{"compound": "Ag2RaSiSe4", "space_group": "I222", "method": "PBEsol", "calculated electronic band gap [eV]": 0.36}
{"compound": "PdSrBa2", "space_group": "Immm", "system": "(010) surface, slab thickness = 6.1 Å", "method": "PBEsol", "calculated electronic band gap [eV]": 0.00}
{"compound": "ordered In0.8Al0.1Ga0.1P0.4Sb0.6", "space_group": "C2", "method": "r2SCAN+D3(BJ)", "calculated electronic band gap [eV]": 0.19}
{"compound": "SnAu", "space_group": "Pnma", "system": "(001) surface, slab thickness = 5.6 Å", "experimental value": "bulk SnAu (B8_1, P63/mmc): band gap 0 eV (a metal, no gap)", "method": "HSEsol", "calculated electronic band gap [eV]": 0.00}
{"compound": "ordered Sr0.5Ca0.5AuZn", "space_group": "P-3m1", "system": "(11-20) surface, slab thickness = 9.0 Å", "method": "r2SCAN+SOC", "calculated electronic band gap [eV]": 0.00}
{"compound": "TaCa2Na3O6", "space_group": "Fddd", "system": "(001) surface, slab thickness = 14.6 Å", "method": "HSE06", "calculated electronic band gap [eV]": 3.77}
{"compound": "In3PdSc4", "space_group": "P4/mmm", "system": "(110) surface, slab thickness = 7.0 Å", "method": "r2SCAN+D3(BJ)", "calculated electronic band gap [eV]": 0.00}
{"compound": "AuCsH3", "space_group": "I4/mmm", "system": "(100) surface, slab thickness = 6.2 Å", "method": "HSE06", "calculated electronic band gap [eV]": 4.45}
{"compound": "Ga2CuAsTe2", "space_group": "I-4m2", "method": "HSE12s", "calculated electronic band gap [eV]": 1.04}
{"compound": "PtRu6Ta5", "space_group": "Immm", "method": "HSE06", "calculated electronic band gap [eV]": 0.00}
{"compound": "Pd5Ti2Zr", "space_group": "Imm2", "method": "HSE06", "calculated electronic band gap [eV]": 0.00}
{"compound": "HgN2", "space_group": "C2/m", "system": "(010) surface, slab thickness = 8.7 Å", "method": "LDA", "calculated electronic band gap [eV]": 1.63}